Calculations on substitutional Zn adjacent to Li at an interstitial site in Si (ground-state configuration in each charge state) with hybrid DFT (HSE06) yield a lowest principal value of the elastic dipole (positive if it expands the crystal) (charge 0) of 0.1 eV, a middle principal value of the elastic dipole (positive if it expands the crystal) (charge 0) of 6.9 eV and a highest principal value of the elastic dipole (positive if it expands the crystal) (charge 0) of 8.3 eV.
With ωB97X-D3(BJ), we obtain for gaseous MnF2⁺ (quintet, cation of: manganese difluoride) a Mn-F distance (center to ligand) of 1.669 Å and a F-Mn-F angle of 109 degrees.
Calculations on tBuNH2 adsorbed on bare Ru(0001) (coverage 0.99 per nm², intact) with r²SCAN+rVV10 (remark: this method missed its lab check) yield an adsorption energy (negative if bound) of -1.64 eV.
Calculations on Ca-substituted perovskite SrHfO₃ (4 Ca on Sr sites per 8 formula units) (one quasi-random cell, stress-free, space group Pm, pseudocubic axes a ≤ b ≤ c, single domain at 0 K and fixed strain) with r²SCAN+rVV10 with PBEsol's Born charges and ε∞ (remark: not checked against measurements; the perovskite cell's tilts and polarity may come from its cation order) yield a permittivity between fields of ±1 MV/cm (along a) of 32.1, a polarization induced by 1 MV/cm (along a) of 2.75 μC/cm² and an energy density stored at 1 MV/cm (along a) of 1.37 J/cm³.